Computed values

formula & space group & method & spectral width of the hyperbolic regime [eV] & average interband contribution to Im(ε) in the 800–2500 nm range \\
\hline
Au2 Ca1 Y1 & P4/mmm & r²SCAN & 0.00 & 23 \\
BaMgIrSi & P4/nmm & r²SCAN & 0.00 & 23 \\
Au1 Sn3 Te2 & I4/mmm & r²SCAN+rVV10 & 0.00 & 48 \\
Ca1 In1 Ir1 Zn1 & C2/m & r²SCAN & 0.00 & 33 \\
Cu4 Ir1 Zn5 & P4/mmm & r²SCAN & 0.00 & 39 \\
Hf6CoAs2 & P-62m & r²SCAN & 0.00 & 30 \\
Au2 Ca5 Zn1 & I4/mcm & r²SCAN & 0.00 & 37 \\
N4 Sc2 Y1 Zr1 & P2/m & r²SCAN & 0.00 & 0.78 \\
TiNbNi2 & P4/mmm & r²SCAN & 0.00 & 41 \\
YNi6Zn6 & Immm & r²SCAN & 0.00 & 47 \\
Ge2 La1 Pt1 Ru1 & P4/nmm & r²SCAN & 0.00 & 34 \\
Sc1 Ti1 Zr4 & C2/c & r²SCAN & 0.00 & 50 \\
Pd1 S2 Sc6 Se3 & C2/m & r²SCAN & 0.00 & 28 \\
Al2 La1 Mg2 & I4/mmm & r²SCAN & 0.00 & 35 \\
Hf3Zr2Ni2 & C2/m & r²SCAN & 0.00 & 43 \\
RhZn6 & Cmmm & r²SCAN & 0.00 & 35 \\
Bi1 La3 Rh8 & R3m & r²SCAN & 0.00 & 60 \\
Mg2Rh3Sn2 & R3m & r²SCAN & 0.00 & 24 \\
Ga1 Li1 Ni1 & P6$_3$/mmc & r²SCAN & 0.00 & 23 \\
Au2 Rh1 Zn4 & I4/mmm & r²SCAN & 0.00 & 30 \\
Ag1 Cu4 Ge3 La2 & P$\bar{4}$m2 & r²SCAN & 0.00 & 32 \\
Al2 Co1 Mn1 & P4/mmm & r²SCAN & 0.00 & 23 \\
Mo3 Nb5 & P4/mmm & r²SCAN & 0.00 & 38 \\
La4CoIn & C2/m & r²SCAN & 0.00 & 45 \\